Q: What does HSE give for B4NP2As in Pm, monoclinic (remark: doubtful)?
A: The electron band mass is 0.50 mₑ.